According to HLE17, CuSnBi in R-3m (at 3 GPa) (remark: doubtful) has a density of states within about 0.2 eV of the Fermi energy of 0.368 states/eV per atom.

At the r²SCAN level, Pt$_8$Zr in I4/mmm (in the Pt$_8$Al lattice) shows a density of states within about 0.2 eV of the Fermi energy of 0.836 states/eV per atom.

At the r²SCAN level, Ti$_2$Mo$_5$Co in Pmmm (under uniaxial strain of +2% in the [100] direction) shows a total magnetic moment per atom of 0.15 μB per atom.

According to HSE06, Nb$_5$MoC$_3$N$_3$ in P3m1 (remark: doubtful: it includes the strain energy of another functional's geometry) has a formation energy of -0.75 eV/atom.

According to r²SCAN, zirconium germanate (ZrGeO$_4$) in Cmmm has an orientationally averaged effective hole mass (harmonic average) of 1.726 mₑ.

According to GW (G0W0@r2SCAN), W$_2$MoSe$_3$STe$_2$ in P1 (Cm site ordering, fraction of unlike pairs = 42%) has a theoretical energy gap of 1.30 eV.

At the TASK level, AgC2N3 in Cmcm (remark: doubtful) shows an orientationally averaged effective hole mass (harmonic average) of 1.084 mₑ.

According to PBEsol, Mg$_3$TaO$_4$ in Cmmm has a density of states within about 0.4 eV of the Fermi energy of 0.302 states/eV per atom.

At the r²SCAN level, ZnTiCl$_6$ in Fm$\bar{3}$m (remark: doubtful) shows a conduction-band effective mass of 2.24 mₑ.

At the PBEsol level, tricalcium silicate (Ca$_3$SiO$_5$) in I4/mcm shows a C33 of 193.2 GPa, a C44 of 77.35 GPa, a polycrystalline Poisson's ratio ν (Hill average) of 0.245, a speed of sound (longitudinal, polycrystalline) of 7.365 km s⁻¹, a v$_t$ (polycrystal) of 4.280 km s⁻¹ and a Θ$_D$ (elastic) of 616.0 K.

According to WC, Hf$_4$AuHgC$_2$ in P$\bar{6}$m2 (remark: doubtful: it includes the strain energy of another functional's geometry) has a formation energy of -0.72 eV/atom.

At the LDA level, GeSeTe in Immm (pressurized to 1.5 GPa) shows a V/N of 28.0 Å³/atom.